DFT results

We ran rev-vdW-DF2 on RuCl2(CO)3 on Ru(0001) with 23.6 preadsorbed B atoms per nm² (surface cell area 1.02 nm²) (remark: the surface itself rearranges; the layer has a lower arrangement that the search missed; the search may have missed a lower arrangement of the layer) and found that its shortest Ru-B distance (adsorbate Ru, surface B) is 2.29 Å, its shortest Cl-B distance (adsorbate Cl, surface B) is 1.89 Å, its maximum Ru–C bond distance in the adsorbate is 1.95 Å, its r(C–O) within the adsorbate is 1.15 Å and its maximum Ru–Cl bond distance in the adsorbate is 2.53 Å.